Calculated properties

C16H13Cl5CoN4 in P-1 | r2SCAN+rVV10 | computed minimum vertical gap between the valence and conduction bands: 0.38 eV
K2TiSi3O9 in P63/m | r2SCAN | n-type DOS effective mass: 16 m_e | effective density of states for electrons at T = 300 K: 1.7e+21 per cm³ | energy difference between the first and second conduction bands: 0.00 eV | valence-band hole effective mass: 4.5 m_e | valence-band density-of-states effective mass: 8.6 m_e | valence band effective density of states N_v at 300 K: 6.3e+20 per cm³